With DFT (r2SCAN), we obtain for In5AlAs2Sb4 (P3m1) (+1% biaxial strain in the (0001) plane) (remark: without LO-TO splitting) a highest optical phonon frequency at Γ of 342 cm-1.